Simulation summary

Q: What does HSE06-D3//r2SCAN+rVV10 give for Si₂H₆ bound to hydroxylated monoclinic ZrO₂(1̄11), areal density of bridging OH 4.5/nm² (not dissociated, surface concentration 0.75E14 cm-2) (remark: not checked against measurements; a bond of the surface opens)?
A: The ΔE_ads (negative means binding) is -1.18 eV.

Task: estimate the r2SCAN+rVV10 result for Si(OEt)4 adsorbed on α-cristobalite SiO2(101) with 2.4 OSiMe3 and 2.4 OH per nm² (not dissociated, surface concentration 0.61E14 cm-2) (remark: not checked against measurements; one of several forms of this termination).
Answer: ΔE_ads (negative means binding) -0.91 eV

Task: estimate the RPBE result for AsH₃/W(110), clean surface (not dissociated, surface concentration 0.88E14 cm-2) (remark: the same calculation in r2SCAN+rVV10 missed its lab check; at best metastable, as a reacted form is lower in r2SCAN+rVV10).
Answer: ΔE_ads (negative means binding) -0.64 eV

Q: What does vdW-DF2 give for HBr adsorbed on a bare TiN(100) slab (not dissociated, surface concentration 0.86E14 cm-2) (remark: the same calculation in r2SCAN+rVV10 missed its lab check; the program warned about an electronic state; at best metastable, as a reacted form is lower in r2SCAN+rVV10)?
A: The ΔE_ads (negative means binding) is -0.24 eV.

Task: estimate the RPBE//rev-vdW-DF2 result for RuCl₂(CO)₃ on Ru(0001) (remark: the same calculation in rev-vdW-DF2 missed its lab check; some starts fell apart, so it may be short-lived).
Answer: binding energy to the surface (negative if bound) -2.70 eV and reaction energy of formation from solid ruthenium and the gases CH₄, H₂O, HCl and H₂ 3.40 eV

Task: estimate the RPBE-D3//r2SCAN+rVV10 result for AlMe3-adsorbed Si(111) slab with one F atom on each top Si atom (not dissociated, surface concentration 0.87E14 cm-2) (remark: not checked against measurements; an idealized termination; counts from the monomer, though the vapour can be largely dimers).
Answer: ΔE_ads (negative means binding) -0.29 eV

Q: What does HSE06-D3//r2SCAN+rVV10 give for bis(N,N'-diisopropylacetamidinato)manganese adsorbed on hydroxylated α-Al2O3(0001), with 15.3 bridging OH per nm² (coverage 0.73 per nm², intact) (remark: not checked against measurements)?
A: The ΔE_ads (negative means binding) is -1.41 eV.

Task: estimate the RPBE//rev-vdW-DF2 result for MoF₆ adsorbed on Mo(110) already carrying 10.7 NH adsorbates per square nanometre (1.12 nm² of surface per periodic cell) (remark: the same calculation in rev-vdW-DF2 missed its lab check on clean surfaces).
Answer: binding energy to the surface (negative if bound) -1.52 eV and E_ads − E_ads(clean surface), positive if weaker -0.06 eV

Q: What does r2SCAN+rVV10 give for CO adsorbed on bare rutile SnO2(110) (coverage 0.78 per nm², intact) (remark: electrons probably enter the slab's conduction band, so it's sensitive to the cell and method; a lower structure may have been missed; depends on the slab's thickness; a bond of the surface opens)?
A: The ΔE_ads (negative means binding) is -0.67 eV.

Task: estimate the ωB97M-V//r2SCAN+rVV10 result for HfCp2Me2 adsorbed on β-Si3N4(0001) with 6.0 F and 6.0 NH per nm² (not dissociated, surface concentration 0.67E14 cm-2) (remark: not checked against measurements; at best metastable, as a reacted form is lower in r2SCAN+rVV10).
Answer: ΔE_ads (negative means binding) -0.67 eV

Task: estimate the rev-vdW-DF2 result for MoOCl4 adsorbed on Ir(111), with a quarter layer of O in fcc hollows (2×2) (coverage 0.98 per nm², intact) (remark: not checked against measurements; at best metastable, as a reacted form is lower in r2SCAN+rVV10).
Answer: ΔE_ads (negative means binding) -1.82 eV

Q: What does HSE06-D3//r2SCAN+rVV10 give for NH3 adsorbed on GaN(0001), with three Cl for every four top Ga atoms (coverage 0.95 per nm², intact) (remark: not checked against measurements; distant slab atoms move, so it may depend on the cell's size; the slab has an unscreened polarization field; at best metastable, as a reacted form is lower in r2SCAN+rVV10)?
A: The ΔE_ads (negative means binding) is -1.48 eV.

Task: estimate the optB88-vdW//rev-vdW-DF2 result for CH2NH adsorbed on Co/Si-terminated CoSi2(110) (remark: the same calculation in rev-vdW-DF2 missed its lab check).
Answer: binding energy to the surface (negative if bound) -2.00 eV and formation energy relative to CH₄(g), NH₃(g) and H₂(g) 0.35 eV

Task: estimate the HSE06-D3//r2SCAN+rVV10 result for SiMe4 adsorbed on fluorinated monoclinic HfO2(-111), with 18.3 F per nm² (not dissociated, surface concentration 0.76E14 cm-2) (remark: not checked against measurements; the surface is metastable, as it has a lower form; a bond of the surface opens).
Answer: ΔE_ads (negative means binding) -0.55 eV

Task: estimate the rev-vdW-DF2 result for SiF₃N(CH₃)₂ adsorbate on Si-terminated RhSi(011) with the MnP structure (lattice axes b < a < c) (remark: this method missed its lab check).
Answer: binding energy to the surface (negative if bound) -0.89 eV and formation energy, gas references CH₄, NH₃, SiH₄, HF and H₂ -3.46 eV

Task: estimate the r2SCAN+rVV10//rev-vdW-DF2 result for HCN on Rh(111) (remark: the same calculation in rev-vdW-DF2 missed its lab check; the slab's lower magnetic state isn't used).
Answer: binding energy to the surface (negative if bound) -1.79 eV and formation energy relative to CH₄(g), NH₃(g) and H₂(g) 1.79 eV